Within r2SCAN+rVV10, PdFe2Cu2Ni2 [P-1] is found to have a magnetization M of 1.1 μB/atom.
NaAgMnTe2 [P3m1] was studied in PBEsol+DMFT (remark: not the ground state), where its maximum PM-phase persistent d-shell moment equals 4.816 μB and its maximum instantaneous local moment of a d shell equals 4.835 μB.